## AlGe2Si5 (P-4m2), no spin
DFT (r2SCAN) results
calculated electronic band gap: 0.00 eV

## monoclinic WReTe$_{2}$ (Pm)
DFT-LDA results
calculated electronic band gap: 0.00 eV

## Zn3Te2I2 (P-4m2)
r2SCAN+rVV10 results
calculated electronic band gap: 2.19 eV

## trigonal HfSeS (P-3m1)
hybrid DFT (HSE06) results
calculated electronic band gap: 1.04 eV